Computed values

Compound & Space group & System & Functional & Remark & Result \\
\hline
amorphous InGaZnO4 with a low mass density of 5.24 g cm⁻³ & - & Ga atom (bonded to 4 O at 1.81 to 1.89 Å) (the 3rd highest in coupling of 3 such), undefected host, quenched structure no. 1 & HSE06 on r2SCAN geometries & such values missed their lab check; a learned potential made the glass & quadrupole coupling C_Q of ⁷¹Ga -15.9 MHz \\
α-cristobalite SiO2 (101) with silanol number αOH = 4.9 nm⁻² (single silanols) & - & O atom (in H3HfO3; bonded to H and Hf; accepting an H bond from O; one of 3 alike) of the adsorbed product of the step O-HfCl(OH)2* + H2O → O-Hf(OH)3* + HCl (earlier: HfCl4 binds at O-H and loses Cl as HCl, then H2O replaces the grafted group's Cl with OH, releasing HCl (twice)), adsorbed at a surface density of 0.61 × 10¹⁴ per cm² & HSE06 ΔSCF on r2SCAN+rVV10 geometries & not checked against measurements; the product may have lower forms & core-level O 1s binding-energy shift (relative to O bonded to 2 H in gaseous H2O) -2.19 eV \\
non-crystalline HfO2 with 6.7 F atoms per square nanometre & - & reaction Hf* + F* + Sn(acac)2(g) → Hf(acac)* + SnF(acac)(g) at a top Hf atom (originally bonded to 5 F and 1 O), 1.19 nm² supercell & ωB97M-V//r2SCAN+rVV10 & not checked against measurements; a state may be metastable; one patch of a glass that a learned potential made; the surface is metastable, as it has a lower form & reaction energy of the ligand's uptake -0.72 eV \\
tetragonal (P42/nmc) Hf0.5Zr0.5O2 with Mg on 3.12% of the cation sites and compensating vacancies on 1.56% of the O sites & - & clamped to the polar phase's (001) plane at -2% biaxial strain, in its own lowest orientation, one quasi-random Zr16Hf15MgO63 cell & HSE06 on r2SCAN+rVV10 geometries & not checked against measurements & calculated band gap (counting any defect levels) 5.70 eV \\
bare Ru(0001) surface & - & reaction [C5H6O2]H* + RuCp2 → [C5H6O2]Ru(C5H5)* + CpH (RuCp2 = bis(cyclopentadienyl)ruthenium) at a full inhibitor layer of acetylacetone (enol) (bound by Hacac → C5H7O2* + ½ H2; 2.5 per nm²), surface cell area 1.57 nm² & optB88-vdW//r2SCAN+rVV10 & not checked against measurements & transition-state energy (relative to the separated reactants) 1.65 eV; activation barrier (from the adsorbed state) 2.60 eV; reaction energy (from the separated reactants to the adsorbed products) 0.74 eV; reaction energy (from the separated reactants to the separated products) 2.09 eV \\
beta-silicon nitride & - & complex formed by a Ge-on-Si substitution and a vacant N site, charge 0, spin 1/2, on the N site with 3 Si at a mean 1.73 Å, about Cs symmetry, nucleus: N with 3 Si at 1.74 to 1.75 Å, 1.74 Å from the atom with the most spin & HSE06 & - & isotropic ¹⁴N hyperfine coupling a 13.0 MHz; axial ¹⁴N hyperfine coupling b (A∥ = a + 2b) 1.18 MHz; quadrupole coupling eQVzz/h of ¹⁴N -2.37 MHz; field-gradient asymmetry η 0.15; net spin on the atom (in its Voronoi cell) 0.023 electrons; net s spin on the atom (in its PAW sphere) 0.004 electrons \\
pair of neutral Ne and Cr atoms in vacuum & - & lowest-energy electronic solution found, vs. two non-interacting atoms & scalar-relativistic ωB97M-V & not checked against measurements & interaction energy (0.4 Å apart) 1014.2 eV; interaction energy (0.45 Å apart) 713.4 eV; interaction energy (0.5 Å apart) 510.3 eV; interaction energy (0.6 Å apart) 277.9 eV; interaction energy (0.7 Å apart) 165.0 eV; interaction energy (0.8 Å apart) 105.8 eV \\
surface reaction Al(CH3)3_ads → Al(CH3)2_ads + CH3_ads over Mo(321) & - & - & harmonic transition-state theory on RPBE//rev-vdW-DF2 & no saddle was found on the path & log10 of the forward rate constant in s⁻¹ (200 °C) 11.7; log10 of the forward rate constant in s⁻¹ (300 °C) 12.0; log10 of the forward rate constant in s⁻¹ (400 °C) 12.1; log10 of the backward rate constant in s⁻¹ (300 °C, per site at unit coverages) 4.0; log10 of the reaction probability per collision from the gas (300 °C) 0.0 \\
MnCl → Mn + Cl (gas phase) & - & - & ωB97M-V//ωB97X-D3(BJ) & not checked against measurements & bond dissociation energy at 0 K 3.33 eV \\
Hf0.5Zr0.5O2 in space group Pca2₁ (No. 29) & - & (001) layer under equibiaxial strain of -1%, one Hf16Zr16O64 special quasi-random cell, domain-wall-free polarization reversal through the tetragonal phase & r2SCAN+rVV10 & - & volume per cation site (at the transition state) 33.10 Å³; calculated band gap (at the transition state) 4.90 eV \\
defect complex of an oxygen vacancy and an added nitrogen atom near the a-Al2O3/a-InGa3Zn2O8 heterointerface & - & z = 0.4 Å into amorphous Al2O3, with z = 0 at interface 2 & r2SCAN & one site in one model; includes a wider rearrangement of the stack; a lower structure may be missing; an unsure charge correction; not checked against measurements & passivation reaction energy (negative if exothermic) exchanging atoms with N2 molecules (Fermi level at mid-gap of amorphous InGa3Zn2O8) 1.19 eV; passivation reaction energy (negative if exothermic) from NH3, releasing 3/2 H2 (Fermi level at mid-gap of amorphous InGa3Zn2O8) 2.18 eV \\
clean α-Al2O3(0001) surface & - & F atom (in F5Mo; bonded to Mo; one of 2 alike) of the adsorbed product of the step MoF6 → MoF5* + F*, adsorbed at a surface density of 0.73 × 10¹⁴ per cm² & r2SCAN ΔSCF on r2SCAN+rVV10 geometries & not checked against measurements; the product may have lower forms & initial-state part of the F 1s shift (relative to F bonded to Mo in gaseous MoF6) -1.77 eV \\
Si(111) with one Si-H bond per outermost atom, of which 5.2 per nm² are converted to Si-Br & - & recoil ejection of SiBr from the surface, center-of-mass impulse on SiBr along the outward normal, with its Si atom 2.23 Å below the highest atom and 3 Si-Si bonds to the substrate, cell area 1.15 nm², T = 0 K & RPBE on r2SCAN geometries & the same calculation in r2SCAN missed its lab check on differences between elements' cohesive energies & frozen-atom removal energy (to take neutral SiBr far away with every atom frozen) 5.06 eV \\
diamond (carbon) & - & complex formed by substitutional As and substitutional B, charge 0, atom: As with 3 C at 1.77 Å and 1 B at 1.78 Å, part of the defect & r2SCAN ΔSCF & such values missed their lab check & core-level As 3d binding-energy shift (relative to As on C's site at charge +1) -1.85 eV; initial-state part of the As 3d shift (relative to As on C's site at charge +1) -1.88 eV; final-state (screening) part of the As 3d shift (relative to As on C's site at charge +1) 0.03 eV \\
amorphous 4:2:3 indium-gallium-zinc oxide & - & Ga atom (bonded to 5 O; 2.90 Å from the defect) at interstitial H (charge +1; as a hydroxyl; nearest metals Zn at 2.3 Å, Zn at 2.4 Å, In at 2.7 Å, In at 2.8 Å and Ga at 2.9 Å) & r2SCAN & such values missed their lab check; a learned potential made the glass; the structure isn't a minimum in HSE06; includes a lasting rearrangement of the glass & quadrupole coupling C_Q of ⁷¹Ga 8.7 MHz; field-gradient asymmetry η 0.25 \\
NbSi2 & P6222 & free-standing 0.88 nm thick (0001) film, 4 atomic layers & r2SCAN & - & relaxed interlayer spacing (layers 1 and 2 from the top) 2.191 Å; relaxed interlayer spacing (layers 2 and 3 from the top) 2.206 Å; relaxed interlayer spacing (layers 3 and 4 from the top) 2.191 Å \\
bare NiSi(010), in the setting Pnma, whose b is the shortest axis & - & N atom (bonded to 3 H, and to Si of the surface) of intact adsorbed NH3, coverage 0.89 per nm² & r2SCAN on r2SCAN+rVV10 geometries & the thin slab distorts; the surface is metastable, as it has a lower form & Bader charge of N (ground state) -1.47 e; Bader charge of N (with the core hole, counting its charge) -1.50 e; adsorbate's gain of Bader electrons with the core hole (which overstates the charge transfer) 0.49 \\
monoclinic boron carbide (B4C) & Cm & P interstitial & HSE06 & a lower state may be missing; this method missed its lab check on levels & emission width at 300 K (hole capture at charge -1) 0.36 eV \\
bare Ru(0001) surface versus an amorphous Si3N4 surface with 4.3 NH2 per nm² and 4.3 NH per nm² & - & initial uptake of bis(ethylcyclopentadienyl)ruthenium after the inhibitor bis(dimethylamino)dimethylsilane (100 Pa; a layer with a one-molecule gap in each cell wherever it stays), 10 Pa precursor partial pressure & transition-state theory on r2SCAN+rVV10 (no better than guessing on published processes) & this method missed its lab check on sticking probabilities; first steps on ideal surfaces, not a film's selectivity; one patch of a glass that a learned potential made; the slab has a lower form; this approach missed its lab check on selectivity; uptake on Ru(0001) may be too high; uptake on Si3N4 is rough & log10 of the uptake rate on Ru(0001) over that on Si3N4 (150 °C) 24.2; log10 of the uptake rate on Ru(0001) over that on Si3N4 (250 °C) 20.6; log10 of the uptake rate on Ru(0001) over that on Si3N4 (350 °C) 18.1 \\
wurtzite GaN & P63mc & B on Ga's site next to interstitial N, charge 0, spin 1/2, about Cs symmetry, nucleus: Ga with 4 N at 1.91 to 2.01 Å, 2.41 Å from the atom with the most spin, mean of 2 alike & HSE06 & the isotropic part lacks core polarization & isotropic ⁶⁹Ga hyperfine coupling a 65.4 MHz; axial ⁶⁹Ga hyperfine coupling b (A∥ = a + 2b) 8.00 MHz \\
wurtzite beryllia & P63mc & complex formed by a vacant O site and a vacant O site, most favourable atomic arrangement for each defect charge & r2SCAN & not checked against measurements & relaxation volume (charge +1, Fermi level at the valence band top) -0.3 Å³; relaxation volume (charge +1, Fermi level at the conduction band bottom) 7.6 Å³; slope of the formation energy with tensile biaxial strain in the (001) plane (charge +1, Fermi level at the valence band top) 64 meV/%; slope of the formation energy with tensile strain under uniaxial stress along [100] (charge +1, Fermi level at the valence band top, minimum over orientations) 18 meV/%; slope of the formation energy with tensile strain under uniaxial stress along [100] (charge +1, Fermi level at the valence band top, maximum over orientations) 27 meV/% \\
one Pb atom on free-standing monolayer h-BN with a four-atom hole (one N and its three neighbours) & - & - & RPBE on r2SCAN+rVV10 geometries & the same calculation in r2SCAN+rVV10 missed its lab check & binding energy (at its deepest site, against the free atom, positive if bound) 4.00 eV; energy relative to the free atom (at the transition state for passing through) -3.83 eV; energy relative to an adatom on the pristine sheet (at its deepest site) -3.99 eV; energy relative to an adatom on the pristine sheet (at the transition state for passing through) -3.81 eV \\
diamond-cubic germanium & Fd-3m & complex formed by substitutional As and substitutional P, most favourable atomic arrangement for each defect charge & HSE06 & the pair may not be bound & relaxation volume (charge +1, Fermi level at the valence band top) 1.4 Å³; relaxation volume (charge +1, Fermi level at the conduction band bottom) 9.6 Å³; slope of the formation energy with tensile biaxial strain in the (001) plane (charge +1, Fermi level at the valence band top) -9 meV/%; slope of the formation energy with tensile strain under uniaxial stress along [110] (charge +1, Fermi level at the valence band top, minimum over orientations) -36 meV/%; slope of the formation energy with tensile strain under uniaxial stress along [110] (charge +1, Fermi level at the valence band top, maximum over orientations) 28 meV/% \\
amorphous indium zinc oxide with an atomic In:Zn ratio of 1:3 & - & O atom (of a hydroxyl; neighbours Zn at 1.97 Å (which has 4 O), Zn at 2.07 Å (4 O), Zn at 2.15 Å (4 O); H at 1.006 Å; 1.01 Å from the defect) at interstitial H (charge +1; as a hydroxyl; nearest metals Zn at 2.4 Å, Zn at 2.5 Å, Zn at 2.6 Å, In at 2.7 Å and Zn at 2.8 Å), 1 eV broadening applied, energy calibrant: measured ZnO peak & r2SCAN with a full core hole & not checked against measurements; a learned potential made the glass; includes a lasting rearrangement of the glass & peak cross-section of the O K-edge absorption (the only peak) 1.48 Mb \\